Computed values

Mg3ZnO4 in Pmn2_1
functional: DFT-r2SCAN
volume: 11.8 Å³/atom